Simulation summary

Within hybrid DFT (HSE06), Al3SbTe3 in No. 8 is found to have a calculated minimum direct band gap of 1.74 eV and a bandgap calculated with spin–orbit coupling (SOC) of 1.45 eV. GaOF in No. 59 was studied in optB86b-vdW, where its calculated minimum direct band gap equals 2.96 eV. In the lab, Bi2Te3 (R-3m) shows a smallest direct gap of 0.18 eV. Bi2Te3 in P-3m1 was studied in hybrid DFT (HSE06), where its calculated minimum direct band gap equals 1.06 eV. HfCl2 in No. 194 was studied in HSE06+D3, where its calculated minimum direct band gap equals 2.30 eV, its bandgap calculated with spin–orbit coupling (SOC) equals 1.32 eV, its theoretical density equals 6.92 g/cm3 and its decomposition energy ΔEd (compound minus competing phases) equals 3 meV per atom. Zr2ON2 in No. 1 (without spin polarization) was studied in DFT (r2SCAN), where its calculated minimum direct band gap equals 2.18 eV. Li2Cu2Mg2PH4Br9 in No. 1 was studied in hybrid DFT (HSE06), where its calculated minimum direct band gap equals 3.62 eV. BiScSe3 in Pnma was studied in hybrid DFT (HSE06), where its calculated minimum direct band gap equals 1.78 eV. RbMgSb in No. 129 was studied in hybrid DFT (HSE06), where its calculated minimum direct band gap equals 1.69 eV and its bandgap calculated with spin–orbit coupling (SOC) equals 1.42 eV. LiMgSbO4 in No. 122 was studied in hybrid DFT (HSE06), where its calculated minimum direct band gap equals 4.52 eV. Within hybrid DFT (HSE06), Cs3NaMg4Te4Cl4 in P-43m is found to have a calculated minimum direct band gap of 3.88 eV and a bandgap calculated with spin–orbit coupling (SOC) of 3.65 eV. ordered Mg0.8Cd0.2O in No. 166 was studied in hybrid DFT (HSE06), where its calculated minimum direct band gap equals 4.12 eV, its theoretical density equals 4.80 g/cm3 and its decomposition energy ΔEd (compound minus competing phases) equals 40 meV per atom. LuYO3 in No. 194 was studied in hybrid DFT (HSE06), where its calculated minimum direct band gap equals 4.81 eV and its bandgap calculated with spin–orbit coupling (SOC) equals 4.80 eV. K2CdTe2 in No. 72 was studied in r2SCAN+rVV10, where its calculated minimum direct band gap equals 2.40 eV. Hf7SnO15 in No. 4 was studied in hybrid DFT (HSE06), where its calculated minimum direct band gap equals 2.68 eV. ZnInAlO4 in Cmcm was studied in hybrid DFT (HSE06), where its calculated minimum direct band gap equals 3.51 eV and its bandgap calculated with spin–orbit coupling (SOC) equals 3.34 eV. In the lab, CaSO4 (Cmcm) shows a density of 2.93 g/cm³ (anhydrite). Within HSEsol, anhydrite (CaSO4) in No. 63 is found to have a calculated minimum direct band gap of 8.66 eV, a theoretical density of 3.02 g/cm3 and a decomposition energy ΔEd (compound minus competing phases) of -248 meV per atom.